{"compound": "Cr2P2O7", "space_group": "C2/m", "system": "compare: mixture", "method": "PBEsol against the same mixture", "ΔE vs. competing-phase mixture (PBEsol) [meV atom⁻¹]": 125}
{"compound": "MnCoAc2O6", "space_group": "P63mc", "method": "r2SCAN+U", "total magnetic moment per atom [μ_B/atom]": 0.00}
{"compound": "Ta2BaO6", "space_group": "Pbam", "method": "PBE", "volume [A^3/atom]": 14.2}
{"compound": "CoNiK2F6", "space_group": "P4/mmm", "method": "PBE", "heat of formation [eV/atom]": -2.20}